Simulation summary

a-InGaZnO<sub>4</sub>, O atom (neighbours Zn at 1.99 Å (which has 4 O), In at 2.01 Å (5 O), In at 2.18 Å (6 O); 3.32 Å from the defect) at an O vacancy (charge 0; the missing O was bonded to 1 In and 3 Zn; nearest metals Zn at 1.6 Å, In at 1.7 Å, Zn at 1.8 Å, Zn at 2.8 Å and Zn at 3.3 Å) / r2SCAN with a full core hole (remark: such values missed their lab check; a learned potential made the glass; includes a lasting rearrangement of the glass) / change in oxygen K-edge X-ray absorption onset energy from that of the same atom without the defect: -0.78 eV / change in oxygen K-edge X-ray absorption centroid energy from that of the same atom without the defect: 0.18 eV